{"compound": "hydroxylated m-HfO2(-111) slab with 2.3 singly coordinated and 2.3 bridge-bonded OH groups per nm² of surface", "system": "Cl atom (bonded to Sn, and to Hf of the surface; Cl-Sn 2.57 Å, Cl-surface Hf 2.64 Å) of intact adsorbed SnCl4, surface coverage 0.76 nm⁻²", "method": "r2SCAN ΔSCF on r2SCAN+rVV10 geometries", "remark": "not checked against measurements; a bond of the surface opens", "ΔBE(Cl 2p3/2) vs. Cl bonded to Sn in SnCl4(g) [eV]": -2.24, "initial-state contribution to the Cl 2p3/2 core-level shift relative to Cl bonded to Sn in gas-phase SnCl4 [eV]": -0.89, "final-state term of ΔBE(Cl 2p3/2) vs. gas-phase SnCl4 (reference Cl bonded to Sn) [eV]": -1.35}
{"compound": "N_O centre near the interface of Al2O3-capped GaN(0001)", "system": "2.7 Å into amorphous Al2O3 from interface 1 (Ga face, (0001), of GaN), site bonded to 3 Al", "method": "hybrid DFT (HSE06)", "remark": "one site in one model", "net magnetic moment (spin only) in charge state 0 [Bohr magnetons]": 1, "N–Al bond length, the shortest bond of the N atom, in charge state 0 [angstrom]": 1.868, "IAO charge of the N atom, charge state 0 [e]": -0.74, "maximum Hirshfeld spin moment on a single atom (N), charge state 0 [Bohr magnetons]": 0.76}
{"compound": "Zr2Al2O7 in non-crystalline form", "system": "reaction Al-O + H2 → Al-H + H-O of one molecule with one Al-O bond, at a 1.83 Å scissile bond chosen as representative, where the attacked aluminum has 5 O ligands and the leaving oxygen binds 2 Al and 1 Zr at 105° and 152° to the bond", "method": "PBE0-D3(BJ) on r2SCAN+rVV10 geometries", "remark": "not checked against measurements; a learned potential made the glass; the search is unsure in glasses with a metal", "energy of the molecular precursor state relative to the gas-phase molecule plus the empty glass [eV]": 0.52}
{"compound": "amorphous In-Ga-Zn-O (In:Ga:Zn = 2:3:1)", "system": "O atom (of a hydroxyl; neighbours Ga at 1.96 Å (which has 5 O), Ga at 2.09 Å (5 O), In at 2.19 Å (6 O); H at 0.989 Å; 0.99 Å from the defect) at interstitial H (charge +1; as a hydroxyl; nearest metals Ga at 2.6 Å, Ga at 2.6 Å, In at 2.7 Å, Zn at 2.8 Å and Ga at 2.8 Å), broadening of 1 eV, energy axis shifted so the ZnO peak matches experiment", "method": "r2SCAN with half a core hole", "remark": "such values missed their lab check; a learned potential made the glass; includes a lasting rearrangement of the glass", "onset energy of the oxygen K-edge NEXAFS spectrum at the 0.25 Mb level [eV]": 534.01, "absorption-weighted mean photon energy ⟨E⟩ at the O K edge from 528 to 548 eV [eV]": 540.87, "photon energy of the 1st of 2 absorption maxima at the oxygen K edge [eV]": 535.6, "O K-edge XAS peak position (peak 2 of 2) [eV]": 542.3}
{"compound": "CF2 adsorbed on bare IrO2(110)", "system": "coverage 0.83 per nm², intact", "method": "rev-vdW-DF2", "remark": "the thin slab distorts; at best metastable, as a reacted form is lower in r2SCAN+rVV10", "shortest C_ads–Ir_surf bond distance [angstrom]": 2.10}
{"compound": "β-Ga2O3", "space_group": "C2/m", "system": "Ca on Ga's site next to Cl on O's site, charge 0, on the Ga site with 6 O at 1.94 to 2.07 Å and the O site with 3 Ga at 1.84 to 1.94 Å, atom: Cl with 2 Ga at 2.24 to 2.39 Å, 1 Ca at 2.55 Å and 3 O at 2.74 to 2.85 Å, part of the defect", "method": "PBEsol ΔSCF on r2SCAN geometries", "remark": "such values missed their lab check, which had only other elements", "Cl 2p XPS chemical shift vs. Cl on the O site (q = +1) [eV]": -0.47}
{"compound": "AlN", "system": "Zn_Al-C_N complex, charge -1, spin 1/2, about C3v symmetry, nucleus: Al with 4 N at 1.85 to 1.90 Å, 3.74 Å from the atom with the most spin, mean of 6 alike", "method": "DD-PBE0 on HSE06 geometries", "²⁷Al nuclear quadrupole coupling constant (NQCC) [MHz]": -3.96, "atomic spin population (Voronoi partitioning) [electrons]": -0.001}
{"compound": "cyclo[C(CH3)CH(O)CHCCH]* → cyclo[C(CH3)CCCHCH(O)]* + H* on Ir(100)", "method": "optB88-vdW//rev-vdW-DF2", "remark": "the same calculation in rev-vdW-DF2 missed its lab check", "transition-state energy relative to the adsorbed reactant [eV]": 0.53}
{"compound": "O at the asymmetric 104° grain boundary (2 -3 5)/(-1 0 -1) in MnP-type NiSi", "system": "lowest arrangement found, 3.16 solute atoms per nm²", "method": "DFT (PBEsol)", "remark": "not checked against measurements; the solute changed the boundary's structure; may depend on the cell's size", "average ΔE_seg per solute relative to the lowest-energy bulk site in NiSi (negative values favor segregation) [eV]": -2.48}
{"compound": "pristine Ru(0001) slab", "system": "loss peak (mostly the wag of CH2 bonded to C and three Ru) in the infrared difference spectrum (after less before, reacting groups only, field normal to the surface, 20 cm-1 line width) of the step Et* → CH2=CH2* + H* (earlier: Et is adsorbed alone), in-plane cell area of 1.0 nm²", "method": "r2SCAN+rVV10", "remark": "such values missed their lab check in r2SCAN+rVV10; the product may have lower forms", "ν̃_harm [cm⁻¹]": 1374}
{"compound": "the intermediate in the aqueous oxidation of the Ge-Ge bond of Ge(GeH3)2(OH)-GeH3 (a cluster model of germanium) by peracetic acid with HF", "system": "3 further explicit waters, etchant at 1 mol/L, its parts already together, multistep oxidation; at this point: adduct", "method": "B3LYP-D4/C-PCM", "distance between the central Ge and the leaving Ge [angstrom]": 2.446}
{"compound": "interfacial N dangling bond backed by two Si and one Ga, with F added, in Si3N4 on the polar faces of GaN", "system": "depth 1.4 Å in a-Si3N4 from interface 1 with the Ga face (0001) of GaN", "method": "hybrid DFT (HSE06)", "remark": "one site in one model; the site was built around H, so may be tight; a lower structure may be missing; not checked against measurements", "defect passivation energy with a reservoir of F2 molecules and a mid-gap Fermi level in GaN (negative for an exothermic reaction) [eV]": -0.44, "passivation energy using HF, liberating 1/2 H2, negative when exothermic, with EF at gap centre of GaN [eV]": 2.46}
{"compound": "amorphous oxide of In and Zn in the atomic ratio 1:3", "system": "Zn atom (bonded to 5 O; 3.67 Å from the defect) at interstitial H (charge -1; as H on metal; nearest metals Zn at 1.6 Å, Zn at 1.9 Å, In at 2.2 Å, Zn at 3.0 Å and Zn at 3.1 Å)", "method": "HSE06 on r2SCAN geometries", "remark": "such values missed their lab check; a learned potential made the glass; usually not the lowest form at this charge", "QCC C_Q for Zn-67 [MHz]": 10.8}
{"compound": "Cp adsorbed on Si/Ti-terminated Ti5Si3(0001)", "method": "rev-vdW-DF2", "remark": "the program warned about an electronic state", "smallest bond length between C of the adsorbate and Ti of the surface [angstrom]": 2.33, "longest carbon-carbon bond length in the adsorbate [angstrom]": 1.44}
{"compound": "amorphous In-Ga-Zn-O (In:Ga:Zn = 1:3:6)", "system": "O atom (bonded to 5 Zn; to 4 Zn without the defect; 3.12 Å from the defect) at an O vacancy (charge 0; the missing O was bonded to 1 Ga and 2 Zn; nearest metals Zn at 1.3 Å, Ga at 1.6 Å, Ga at 2.8 Å, Zn at 2.9 Å and Zn at 3.4 Å)", "method": "DFT (r2SCAN)", "remark": "not checked against measurements; a learned potential made the glass; with the core hole its sign may differ", "initial-state O 1s core-level shift (CLS) from the mean O binding energy in the defect-free film [eV]": -0.13, "defect-induced initial-state shift in the O 1s binding energy of the same atom [eV]": -0.04}
{"compound": "gallium interstitial in amorphous Zn2SiO4", "system": "cell average, taking the minimum-energy configuration from each cell", "method": "HSE06 on r2SCAN geometries", "remark": "not checked against measurements; a learned potential made the glass; a charge between them is left out, as it didn't stay on the guest", "transition level (+1/+3) above Ev [eV]": 2.73}
{"compound": "bare Cu(111)", "system": "band of the antisymmetric Mo-O stretch of O bonded to Cu and Mo (one mode per cell) at the reacting site after the step MoO2Cl2 → MoO2Cl* + Cl*, 0.9 nm² cell", "method": "r2SCAN+rVV10", "remark": "such values missed their lab check in r2SCAN+rVV10; the product may have lower forms", "ν̃_harm [cm⁻¹]": 840}
{"compound": "α-quartz SiO2", "space_group": "P3_221, trigonal", "system": "Sn_Si-Hf_Si complex, charge -1, spin 1/2, about C1 symmetry, nucleus: Si with 4 O at 1.59 to 1.64 Å, 3.03 Å from the atom with the most spin", "method": "r2SCAN on HSE06 geometries", "remark": "a lower, rearranged state exists", "atomic spin population (Voronoi partitioning) [electrons]": 0.002}
{"compound": "Bi_6 supported on β-Si3N4 (10-10) with 4.5 NH2 per nm² and 4.5 NH per nm²", "system": "not reacted with the substrate", "method": "DFT (PBEsol)", "remark": "the same calculation in r2SCAN+rVV10 missed its lab check", "heaped or upright minus flat-lying energy difference [eV]": -1.98}
{"compound": "clean (001)-oriented C54 TiSi2 surface", "system": "surface Ti atom (bonded to 8 Si, and to N of the adsorbate; 0.1 Å above the adsorbate-free surface's top heavy atom) beside intact adsorbed W(NtBu)2(NMe2)2, surface coverage 0.64 nm⁻²", "method": "r2SCAN on r2SCAN+rVV10 geometries", "remark": "the thin slab distorts; the surface is metastable, as it has a lower form; partly dissociated, with a bond stretched by over 18%; a bond of the surface opens", "Bader effective charge of titanium in the ground state [e]": 1.41, "q_Bader(Ti) with the core hole (hole charge included) [e]": 1.01}
{"compound": "F diffusion along the Σ7 (321)[-111] symmetric tilt grain boundary in bcc Mo", "method": "RPBE", "remark": "the same calculation in r2SCAN missed its lab check", "fluorine interstitial migration energy in the [-111] direction [eV]": 0.41, "fluorine interstitial migration energy in the [1-45] direction [eV]": 2.39}
{"compound": "PtS2 under PtSSe (Se-Pt-S from the bottom), AbC CaB-stacked bilayer", "system": "anion positions in capital letters, lowest plane first, strained to remove the lattice mismatch", "method": "rev-vdW-DF2", "remark": "not checked against measurements; sensitive to the choice of valence shells", "relative stacking energy (AbC AbC taken as zero) [meV per unit cell]": 108.49, "vertical distance between the nearest atomic planes of adjacent layers [angstrom]": 3.667}
{"compound": "a bilayer of MoSiGeN4 (N-Si-N-Mo-N-Ge-N from the bottom) on MoSi2N4 with its upper layer shifted 5/12 of the cell's long diagonal from AbBcBbA AbBcBbA stacking", "system": "sites lettered from the bottom, anions in capitals, strained to a common lattice, AbBcBbA BcCaCcB is at 1/3", "method": "r2SCAN+rVV10", "remark": "not checked against measurements", "stacking energy relative to AbBcBbA BcCaCcB [meV per unit cell]": 7.36, "vertical distance between the nearest atomic planes of adjacent layers [angstrom]": 3.038, "electrostatic potential of the top vacuum region relative to the bottom one [mV]": -486.6}
{"compound": "amorphous oxide of Ga and Zn in the atomic ratio 2:1", "system": "O atom (bonded to 3 Ga; 2.77 Å from the defect) at an O vacancy holding one H (charge +1; as H on metal; the missing O was bonded to 2 Ga and 1 Zn; nearest metals Zn at 1.9 Å, Ga at 2.0 Å, Ga at 2.5 Å, Ga at 3.1 Å and Ga at 3.2 Å)", "method": "DFT (r2SCAN)", "remark": "not checked against measurements; a learned potential made the glass; without the cell's charged background, about 0.2 eV higher per unit of positive charge; with the core hole its sign may differ", "initial-state O 1s core-level shift (CLS) from the mean O binding energy in the defect-free film [eV]": 0.86, "defect-induced initial-state shift in the O 1s binding energy of the same atom [eV]": 0.31}
{"compound": "tetragonal ZrO2:Ca,Nb (P42/nmc, 3.12% Ca and 6.25% Nb relative to all cations)", "system": "cell and ions relaxed to zero stress, single Zr29Nb2CaO64 SQS cell", "method": "HSE06 on r2SCAN+rVV10 geometries", "remark": "not checked against measurements", "computed energy gap (counting any defect levels) [eV]": 4.99}
{"compound": "a single S adatom on bare GaN(10-10)", "method": "rev-vdW-DF2", "remark": "the same calculation in r2SCAN+rVV10 missed its lab check on barriers; assumes that the spin changes freely along the path", "surface migration energy by the hopping mechanism, easiest direction [eV]": 1.576}
{"compound": "[Sn(NH2OH)(H2O)4]2+ in water", "system": "roughly square pyramidal, singlet, ligand bound by 1 O on N, protonated at amine N; ligand, in any protonation state: hydroxylamine", "method": "B3LYP-D4/C-PCM with no outer waters", "O–H bond length for the most positively charged H [angstrom]": 0.973, "ZPE correction [kJ/mol]": 365.9, "Sn coordination number": 5}
{"compound": "(10-14) surface of NiCl2 with one extra NiCl2 unit", "system": "reaction Ni(THF)* + THF(g) → Ni(THF)2* at the added Ni atom (originally bonded to 4 Cl), surface area of 1.44 nm² per cell", "method": "r2SCAN+rVV10", "remark": "not checked against measurements", "energy change on ligand uptake [eV]": -1.21}
{"compound": "bare amorphous Al2O3", "system": "C atom (in C2H5S; bonded to 3 H and C) of reacted EtSH (split into C2H5S (on Al) and H (on O)), coverage 0.90 per nm²", "method": "PBEsol ΔSCF on r2SCAN+rVV10 geometries", "remark": "not checked against measurements; one small patch, and a learned potential made the glass; other products may be lower", "C 1s core-level shift vs. C bonded to 3 H and C in gaseous EtSH [eV]": -1.18}
{"compound": "amorphous In-Ga-Zn-O (In:Ga:Zn = 3:2:1)", "system": "Zn atom (bonded to 5 O; 2.28 Å from the defect) at an O vacancy (charge +2; the missing O was bonded to 1 In, 1 Ga and 2 Zn; nearest metals Ga at 2.3 Å, Zn at 2.3 Å, Zn at 2.5 Å, In at 2.6 Å and Zn at 3.1 Å)", "method": "DFT (r2SCAN)", "remark": "such values missed their lab check; a learned potential made the glass", "QCC C_Q for Zn-67 [MHz]": 21.0, "EFG asymmetry parameter η": 0.36}
{"compound": "amorphous In-Ga-Zn-O (In:Ga:Zn = 2:1:2)", "system": "Zn atom (bonded to 4 O; 3.38 Å from the defect) at an O vacancy (charge +2; the missing O was bonded to 2 In and 1 Ga; nearest metals Ga at 2.0 Å, In at 2.4 Å, In at 2.4 Å, Zn at 3.1 Å and Ga at 3.3 Å)", "method": "HSE06 on r2SCAN geometries", "remark": "such values missed their lab check; a learned potential made the glass", "QCC C_Q for Zn-67 [MHz]": -23.7}
{"compound": "rock salt ZnO with Co on 4.17% of the cation sites", "system": "stress-free, one quasi-random Zn46Co2O48 cell", "method": "r2SCAN+rVV10", "remark": "this method missed its lab check; a structure has almost no gap, so the k-mesh may be too coarse", "ΔE relative to wurtzite [meV per formula unit]": 144.9}